{"formula": "α-zinc diphosphide", "sg": "P4₃2₁2, no. 96", "case": "applied [001]–[100] shear of +1.5%", "xc": "DFT (r2SCAN)", "energy relative to the unstrained cell [meV/atom]": 0.679, "shear stress [GPa]": 0.737}
{"formula": "Cd₄GeO₈Sn", "sg": "C2/m, no. 12", "case": "biaxially strained by +1.5% in the (010) plane, cell otherwise fixed", "xc": "DFT (r2SCAN)", "energy relative to the unstrained cell [meV/atom]": 6.012, "mean in-plane stress, positive in tension [GPa]": 4.674}
{"formula": "AsBi₂In₄P", "sg": "I4̄, no. 82", "case": "biaxial ε∥ = -0.75%, (001) plane", "xc": "DFT (r2SCAN)", "energy relative to the unstrained cell [meV/atom]": 0.721, "mean in-plane stress, positive in tension [GPa]": -0.481}
{"formula": "Cs₂I₄Se", "sg": "I4/mmm, no. 139", "case": "biaxial ε∥ = -3%, (001) plane", "xc": "DFT (LDA)", "energy relative to the unstrained cell [meV/atom]": 6.422, "mean in-plane stress, positive in tension [GPa]": -0.804}
{"formula": "chalcopyrite magnesium silicon arsenide", "case": "applied [001]–[100] shear of +5.4%", "xc": "DFT (r2SCAN)", "energy relative to the unstrained cell [meV/atom]": 10.13, "shear stress [GPa]": 2.575}
{"formula": "HgNa₂S₄Si", "sg": "I4̄2m, no. 121", "case": "-4.5% [110] uniaxial strain, lateral dimensions fixed", "xc": "PET-OMAD-S (machine-learned potential)", "energy relative to the unstrained cell [meV/atom]": 11.32, "uniaxial stress, positive in tension [GPa]": -3.433}
{"formula": "ScAuO2", "sg": "R-3m", "case": "+3% biaxial strain in the (0001) plane, other dimensions held", "xc": "DFT (PBEsol)", "energy relative to the unstrained cell [meV/atom]": 19.70, "mean in-plane stress, positive in tension [GPa]": 7.505}
{"formula": "alpha-quartz germania", "case": "+0.8% uniaxial deformation along [11̄00]", "xc": "MACE-MPA-0+D3(BJ) (machine-learned potential)", "energy relative to the unstrained cell [meV/atom]": 0.150, "uniaxial stress, positive in tension [GPa]": 0.435}